Computed values

BiScO3 (space group C2/c), Zr on Sc's site, site 4e at 0 0.25 0.25, in the growth that favours it most
functional: r²SCAN with HSE06 band edges
formation energy for EF in the middle of the band gap: -0.14 eV

ordered ZnSiAs₁.₅P₀.₅ (space group C2)
functional: r2SCAN
per-axis rms displacement of Zn atoms from equilibrium at 298 K: 0.098 Å
per-axis rms displacement of Si atoms from equilibrium at 298 K: 0.080 Å
per-axis rms displacement of As atoms from equilibrium at 298 K: 0.081 Å
per-axis rms displacement of P atoms from equilibrium at 298 K: 0.081 Å

Rb₂NaCrI₆ (space group C2/m)
functional: r²SCAN+U+rVV10
hole mass along the b-axis: 0.98 mₑ
mh* (13° from a): 1.0 mₑ
hole eff. mass (13° from ab-plane normal): 6.7 mₑ

Pd₄Pt₂Au (space group C2/m)
functional: r2SCAN
zz component of the Pt electric-field-gradient tensor in its principal axis system: -3.58 ×10²¹ V/m²
(Vxx − Vyy)/Vzz at the Pt site: 0.03
zz component of the Au electric-field-gradient tensor in its principal axis system: -1.10 ×10²¹ V/m²
(Vxx − Vyy)/Vzz at the Au site: 0.88
magnitude of the Au quadrupole coupling constant: 14.5 MHz
highest Au NQR frequency: 8.12 MHz

In₂GaVO₆ (space group R3)
functional: r²SCAN + SOC
magnetocrystalline anisotropy constant: -0.15 MJ/m³
magnetocrystalline anisotropy energy: -0.10 meV per magnetic atom

Sr₂Au₆GaSi (space group R-3m), 197Au Mössbauer parameters
functional: r2SCAN
Mössbauer quadrupole splitting of gold: -2.22 mm/s
zz component of the Au electric-field-gradient tensor in its principal axis system: -20.5 ×10²¹ V/m²
(Vxx − Vyy)/Vzz at the Au site: 0.35

LiBaGe₂ (space group Pnma), p-type carriers
functional: HSE06 + SOC
Seebeck coefficient at 600 K and a carrier concentration of 1e+18 cm⁻³: 2 μV/K
Seebeck coefficient at 600 K and a carrier concentration of 1e+19 cm⁻³: 2 μV/K
Seebeck coefficient at 600 K and a carrier concentration of 1e+20 cm⁻³: 2 μV/K

ZrNbMn2 (space group P4/mmm)
functional: r2SCAN
Curie temperature TC: 1380 K
TMF: 1730 K
paramagnetic Curie temperature θp: 1730 K
energy span of the magnon dispersion: 732 meV

Cu₂P₇ (space group C2/m), Si-on-P substitution, site 8j at 0.02 0.25 0.58
functional: DD-RSH-CAM
transition level ε(0/−) measured from the VBM: 0.29 eV
transition level ε(0/−) measured down from the CBM: 0.98 eV

C₁₂H₁₀CdN₂O₈ (space group P2/c), Cl-on-O substitution, site 4g at 0.04 0.2 0.61, in equilibrium with the phases into which the crystal would decompose
functional: r²SCAN+rVV10 with HSE06 band edges
remark: further charges may be stable
defect formation energy at the valence band maximum (q = +1): -0.59 eV

CuAs2O6 (space group C2/m)
functional: r2SCAN
rms displacement of O along the a axis at 298 K: 0.068 Å
√⟨u_b²⟩ of O at 298 K: 0.071 Å
root mean square atomic displacement (O, ∥ c, 298 K): 0.075 Å

Pu₂Ir₃Al (space group R-3m)
functional: r2SCAN
zz component of the Ir electric-field-gradient tensor in its principal axis system: 29.2 ×10²¹ V/m²
(Vxx − Vyy)/Vzz at the Ir site: 0.76
magnitude of the Ir quadrupole coupling constant: 576 MHz
highest Ir NQR frequency: 314 MHz

cubic yttrium oxide, C-on-Y substitution, site 24d at 0.28 0 0.25
functional: r²SCAN with HSE06 band edges
full width at half maximum of the emission band at 300 K for hole capture at charge -2: 0.83 eV

La₂NbPt₃Ge₄ (space group P-4m2)
functional: r2SCAN
magnitude of the Nb quadrupole coupling constant: 3.99 MHz
highest Nb NQR frequency: 0.665 MHz

VFe6Si (space group P4/mmm)
functional: r²SCAN + SOC
Si orbital magnetic moment (spin quantization axis along c): -0.002 Bohr magnetons
orbital magnetic moment of silicon with spins along the a axis: -0.003 Bohr magnetons

Sr₅V₃O₁₂Br (space group P6₃/m), at 300 K
functional: r2SCAN
median phonon MFP for thermal transport: 8.2 nm
median speed of heat-carrying phonons: 2.0 km/s
median phonon lifetime (heat-carrying modes): 4.2 ps

pseudowollastonite-type barium germanate (space group C2/c), Ge interstitial, in the growth that favours it most
functional: r²SCAN with HSE06 band edges
remark: further charges may be stable
formation energy for EF in the middle of the band gap: 0.78 eV

SrGa₂O₄ (strontium gallate) (space group P2₁/c), Ga vacancy, site 4e at 0.35 0.14 0.57, in the growth that favours it most
functional: r²SCAN with HSE06 band edges
remark: further charges may be stable
formation energy for EF in the middle of the band gap: 4.20 eV

MgCrP₂O₇ (space group C2)
functional: r²SCAN + SOC
orbital moment per Cr atom for M ∥ [−0.65 0 1]: -0.036 Bohr magnetons
orbital moment per Cr atom for M ∥ [0.70 0 1]: -0.011 Bohr magnetons

Zn₂Pt₃O₈ (space group C2/m)
functional: r2SCAN
effective mass of the electron polaron: 1.5 mₑ

Sc₂Cr₄Ge₅ (space group Ibam)
functional: r2SCAN
formation energy relative to the convex hull: 8 meV per atom

full-Heusler Ru₂TiGe
functional: HSE06 + SOC
Seebeck coefficient at zero doping and T = 600 K: 346 μV/K
Seebeck coefficient at zero doping and T = 900 K: 276 μV/K

hexagonal BeO(10-10)/cubic PbSe(100) stack
functional: r²SCAN+rVV10 with HSE06 band edges
remark: this method missed its lab check
conduction band discontinuity ΔEc (positive if higher in BeO): 5.66 eV

AuGe2SiP4 (space group Fmm2)
functional: r2SCAN
(Vxx − Vyy)/Vzz at the Si site: 0.84